DFT results

- TaNb4Ti2C7 (space group R-3m): MACE-MPA-0 (machine-learned potential) Voigt–Reuss–Hill shear modulus 189.7 GPa, Hill-averaged Young's modulus 473.5 GPa, elastic stiffness constant C11 554.5 GPa, elastic stiffness constant C12 177.3 GPa, elastic stiffness constant C13 208.4 GPa, elastic stiffness constant C33 524.7 GPa
- Ag1 In1 Sn1 (space group No. 10): MACE-MPA-0 (machine-learned potential) Voigt–Reuss–Hill shear modulus 11.94 GPa, Hill-averaged Young's modulus 32.85 GPa, Poisson's ratio (Voigt–Reuss–Hill average) 0.375, aggregate compressional wave velocity VP 2.764 km s⁻¹, transverse acoustic velocity vT in polycrystalline form 1.235 km s⁻¹, elastic Debye temperature θD 143.5 K
- Ag1 Ni1 Pt2 (space group No. 166): PET-OMat-S (machine-learned potential) Voigt–Reuss–Hill shear modulus 62.15 GPa, Hill-averaged Young's modulus 167.2 GPa, elastic stiffness constant C11 302.8 GPa, elastic stiffness constant C12 141.0 GPa, elastic stiffness constant C13 115.3 GPa, elastic stiffness constant C33 277.9 GPa
- Zr5GaCdIn (space group Ima2): PET-OMat-S (machine-learned potential) Voigt–Reuss–Hill shear modulus 24.71 GPa, Hill-averaged Young's modulus 68.30 GPa, ω_max(Γ) of the simulation cell 209.8 cm⁻¹, Zr5GaCd2–Zr5GaIn2 mixing energy (I4/mcm endmembers as reference) -0.948 meV atom⁻¹, Poisson's ratio (Voigt–Reuss–Hill average) 0.382, aggregate compressional wave velocity VP 4.246 km s⁻¹
- Ir1 Pt1 Zr4 (space group No. 124): PET-MAD-S 1.6 (machine-learned potential) Voigt–Reuss–Hill shear modulus 31.58 GPa, Hill-averaged Young's modulus 87.52 GPa, elastic stiffness constant C11 177.9 GPa, elastic stiffness constant C12 129.0 GPa, elastic stiffness constant C13 90.71 GPa, elastic stiffness constant C33 175.5 GPa
- In1 La2 Pd6 (space group No. 164): PET-MAD-S 1.6 (machine-learned potential) Voigt–Reuss–Hill shear modulus 26.41 GPa, Hill-averaged Young's modulus 72.74 GPa, elastic stiffness constant C11 151.0 GPa, elastic stiffness constant C12 70.14 GPa, elastic stiffness constant C13 81.48 GPa, elastic stiffness constant C33 121.8 GPa
- MnAlB (space group C2/m): PET-OMat-S (machine-learned potential) Voigt–Reuss–Hill shear modulus 108.5 GPa, Hill-averaged Young's modulus 264.3 GPa, Poisson's ratio (Voigt–Reuss–Hill average) 0.218, aggregate compressional wave velocity VP 7.841 km s⁻¹, transverse acoustic velocity vT in polycrystalline form 4.710 km s⁻¹, elastic Debye temperature θD 708.5 K
- Ti2NbRu3 (space group P4/mmm): SevenNet-l3i5 (machine-learned potential) Voigt–Reuss–Hill shear modulus 37.75 GPa, Hill-averaged Young's modulus 107.6 GPa, elastic stiffness constant C11 299.2 GPa, elastic stiffness constant C12 200.1 GPa, elastic stiffness constant C13 213.6 GPa, elastic stiffness constant C33 311.7 GPa
- Cl1 Fr2 H1 (space group No. 166): GGA-PBEsol Voigt–Reuss–Hill shear modulus 6.33 GPa, Hill-averaged Young's modulus 15.90 GPa, elastic stiffness constant C11 17.66 GPa, elastic stiffness constant C12 5.73 GPa, elastic stiffness constant C13 8.33 GPa
- ordered Hf0.6Zr0.4SSe (space group No. 8): PET-OMAD-S+D3(BJ) (machine-learned potential) Voigt–Reuss–Hill shear modulus 32.42 GPa, Hill-averaged Young's modulus 78.47 GPa, Poisson's ratio (Voigt–Reuss–Hill average) 0.210
- Cu2 Pd8 Pt1 (space group No. 12): MACE-MPA-0 (machine-learned potential) Voigt–Reuss–Hill shear modulus 52.96 GPa, Hill-averaged Young's modulus 142.7 GPa, ω_max(Γ) of the simulation cell 191.1 cm⁻¹, Poisson's ratio (Voigt–Reuss–Hill average) 0.347, aggregate compressional wave velocity VP 4.365 km s⁻¹, transverse acoustic velocity vT in polycrystalline form 2.110 km s⁻¹
- Ba3Ca3AsP5 (space group R3): MACE-MPA-0 (machine-learned potential) Voigt–Reuss–Hill shear modulus 26.27 GPa, Hill-averaged Young's modulus 65.98 GPa, ω_max(Γ) of the simulation cell 293.6 cm⁻¹, BaCaAs2–BaCaP2 mixing energy (P-6m2 endmembers as reference) 5.564 meV atom⁻¹, Poisson's ratio (Voigt–Reuss–Hill average) 0.256, aggregate compressional wave velocity VP 4.703 km s⁻¹
- O6 Pb1 Sn1 Ti2 (space group No. 38): MACE-MPA-0 (machine-learned potential) (remark: doubtful: it relaxed to a cell whose proportions differ from the given one's by over 8%) Voigt–Reuss–Hill shear modulus 39.01 GPa, Hill-averaged Young's modulus 98.55 GPa, Poisson's ratio (Voigt–Reuss–Hill average) 0.263, aggregate compressional wave velocity VP 4.524 km s⁻¹, transverse acoustic velocity vT in polycrystalline form 2.565 km s⁻¹, elastic Debye temperature θD 348.3 K
- Ca2 Mn1 O3 (space group No. 71): r2SCAN meta-GGA Voigt–Reuss–Hill shear modulus 71.22 GPa, Hill-averaged Young's modulus 180.5 GPa, highest spin moment of any atom 4.433 μ_B, Poisson's ratio (Voigt–Reuss–Hill average) 0.267, aggregate compressional wave velocity VP 7.511 km s⁻¹, transverse acoustic velocity vT in polycrystalline form 4.232 km s⁻¹
- Ag1 Al10 Cu2 Pt3 (space group No. 38): MACE-MPA-0 (machine-learned potential) Voigt–Reuss–Hill shear modulus 22.63 GPa, Hill-averaged Young's modulus 63.59 GPa, ω_max(Γ) of the simulation cell 339.6 cm⁻¹, Ag2CuAl5–Pt2CuAl5 mixing energy (Cmmm endmembers as reference) 0.752 meV atom⁻¹, Poisson's ratio (Voigt–Reuss–Hill average) 0.405, aggregate compressional wave velocity VP 4.351 km s⁻¹
- Ta4GaSe4S4 (space group F-43m): PET-MAD-S 1.6 (machine-learned potential) Voigt–Reuss–Hill shear modulus 24.86 GPa, Hill-averaged Young's modulus 66.34 GPa, elastic stiffness constant C11 93.14 GPa, elastic stiffness constant C12 53.58 GPa, elastic stiffness constant C44 28.96 GPa, ω_max(Γ) of the simulation cell 366.2 cm⁻¹
- La1 Pt2 Y1 (space group No. 38): PET-OMAD-S (machine-learned potential) Voigt–Reuss–Hill shear modulus 22.29 GPa, Hill-averaged Young's modulus 61.89 GPa, Poisson's ratio (Voigt–Reuss–Hill average) 0.388, aggregate compressional wave velocity VP 3.307 km s⁻¹, transverse acoustic velocity vT in polycrystalline form 1.413 km s⁻¹, elastic Debye temperature θD 167.2 K
- Ge4 Si3 Ta1 (space group No. 215): PET-OMat-S (machine-learned potential) Voigt–Reuss–Hill shear modulus 27.07 GPa, Hill-averaged Young's modulus 71.75 GPa, ω_max(Γ) of the simulation cell 354.0 cm⁻¹, SiGe–TaGe mixing energy (F-43m endmembers as reference) 119.5 meV atom⁻¹, Poisson's ratio (Voigt–Reuss–Hill average) 0.325, aggregate compressional wave velocity VP 4.590 km s⁻¹
- YPt4Ge (space group Pmma): PET-OMAD-S (machine-learned potential) Voigt–Reuss–Hill shear modulus 49.09 GPa, Hill-averaged Young's modulus 134.9 GPa, Poisson's ratio (Voigt–Reuss–Hill average) 0.374, aggregate compressional wave velocity VP 3.978 km s⁻¹, transverse acoustic velocity vT in polycrystalline form 1.787 km s⁻¹, elastic Debye temperature θD 233.6 K
- Ag12 In1 Sn2 (space group No. 87): PET-OMat-S (machine-learned potential) Voigt–Reuss–Hill shear modulus 16.10 GPa, Hill-averaged Young's modulus 45.22 GPa, elastic stiffness constant C11 94.82 GPa, elastic stiffness constant C12 64.77 GPa, elastic stiffness constant C13 76.40 GPa, elastic stiffness constant C33 88.06 GPa
- Mg1 O8 V2 Zn2 (space group No. 12): PET-OMAD-S+D3(BJ) (machine-learned potential) Voigt–Reuss–Hill shear modulus 62.91 GPa, Hill-averaged Young's modulus 163.0 GPa, ω_max(Γ) of the simulation cell 853.1 cm⁻¹, Mg3V2O8–Zn3V2O8 mixing energy (R-3m endmembers as reference) -1.811 meV atom⁻¹, Poisson's ratio (Voigt–Reuss–Hill average) 0.296, aggregate compressional wave velocity VP 6.886 km s⁻¹
- Fe1 Pt2 Zr5 (space group No. 55): PET-OMat-S (machine-learned potential) Voigt–Reuss–Hill shear modulus 23.98 GPa, Hill-averaged Young's modulus 67.55 GPa, Poisson's ratio (Voigt–Reuss–Hill average) 0.408, aggregate compressional wave velocity VP 4.046 km s⁻¹, transverse acoustic velocity vT in polycrystalline form 1.593 km s⁻¹, elastic Debye temperature θD 198.6 K
- BaPtO3 (space group P63mc): r2SCAN meta-GGA Voigt–Reuss–Hill shear modulus 27.66 GPa, Hill-averaged Young's modulus 73.51 GPa, elastic stiffness constant C11 115.2 GPa, elastic stiffness constant C12 41.36 GPa, elastic stiffness constant C13 29.82 GPa, elastic stiffness constant C33 234.2 GPa
- Cd1 P2 Rb4 (space group No. 166): PET-OMat-S (machine-learned potential) Voigt–Reuss–Hill shear modulus 5.99 GPa, Hill-averaged Young's modulus 15.67 GPa, elastic stiffness constant C11 23.45 GPa, elastic stiffness constant C12 8.49 GPa, elastic stiffness constant C13 7.10 GPa, elastic stiffness constant C33 31.48 GPa
- O10 Ta3 V1 (space group No. 1): CHGNet 0.3.0 (machine-learned potential) Voigt–Reuss–Hill shear modulus 42.32 GPa, Hill-averaged Young's modulus 109.9 GPa, ω_max(Γ) of the simulation cell 906.5 cm⁻¹, Ta2O5–V2O5 mixing energy (C2/c endmembers as reference) 6.572 meV atom⁻¹, Poisson's ratio (Voigt–Reuss–Hill average) 0.298, aggregate compressional wave velocity VP 4.459 km s⁻¹
- Al3 Au4 Ti4 Tl1 (space group No. 215): r2SCAN meta-GGA Voigt–Reuss–Hill shear modulus 54.72 GPa, Hill-averaged Young's modulus 143.4 GPa, TiAuAl–TiAuTl mixing energy (F-43m endmembers as reference) -0.367 meV atom⁻¹, Poisson's ratio (Voigt–Reuss–Hill average) 0.310, aggregate compressional wave velocity VP 4.683 km s⁻¹, transverse acoustic velocity vT in polycrystalline form 2.455 km s⁻¹
- Br3 Cl1 H2 Li1 Rb1 (space group No. 1): PET-MAD-S 1.6 (machine-learned potential) Voigt–Reuss–Hill shear modulus 5.83 GPa, Hill-averaged Young's modulus 15.06 GPa, ω_max(Γ) of the simulation cell 1416 cm⁻¹, RbLiH2Cl4–RbLiH2Br4 mixing energy (I222 endmembers as reference) -0.552 meV atom⁻¹, Poisson's ratio (Voigt–Reuss–Hill average) 0.291, aggregate compressional wave velocity VP 2.615 km s⁻¹
- Ag1 In2 P1 Te2 (space group No. 119): PET-OMAD-S (machine-learned potential) Voigt–Reuss–Hill shear modulus 19.05 GPa, Hill-averaged Young's modulus 50.72 GPa, Poisson's ratio (Voigt–Reuss–Hill average) 0.332, aggregate compressional wave velocity VP 3.643 km s⁻¹, transverse acoustic velocity vT in polycrystalline form 1.829 km s⁻¹, elastic Debye temperature θD 195.9 K
- Si5 Sn2 (space group No. 12): GGA-PBEsol Voigt–Reuss–Hill shear modulus 45.14 GPa, Hill-averaged Young's modulus 112.0 GPa, Poisson's ratio (Voigt–Reuss–Hill average) 0.241, hardness (Vickers, empirical estimate) 6.816 GPa, aggregate compressional wave velocity VP 5.911 km s⁻¹, transverse acoustic velocity vT in polycrystalline form 3.453 km s⁻¹
- Sn6SiO8 (space group F-43m): GGA-PBEsol Voigt–Reuss–Hill shear modulus 21.28 GPa, Hill-averaged Young's modulus 54.68 GPa, elastic stiffness constant C11 61.51 GPa, elastic stiffness constant C12 32.85 GPa
- Ca2H3Cl (space group P-3m1): r2SCAN meta-GGA Voigt–Reuss–Hill shear modulus 31.05 GPa, Hill-averaged Young's modulus 76.62 GPa, elastic stiffness constant C11 95.36 GPa, elastic stiffness constant C12 39.37 GPa, elastic stiffness constant C13 18.86 GPa, elastic stiffness constant C33 89.57 GPa
- Ga1 Ge2 Mg1 Sr1 (space group No. 119): PET-MAD-S 1.6 (machine-learned potential) Voigt–Reuss–Hill shear modulus 22.97 GPa, Hill-averaged Young's modulus 59.84 GPa, elastic stiffness constant C11 90.98 GPa, elastic stiffness constant C12 21.38 GPa, elastic stiffness constant C13 35.28 GPa, elastic stiffness constant C33 89.47 GPa